Calculated properties

| formula | symmetry | theory | remark | formation energy per atom [eV atom⁻¹] |
|---|---|---|---|---|
| SiZrCN | R3m | LDA | doubtful: it includes the strain energy of another functional's geometry | -0.64 |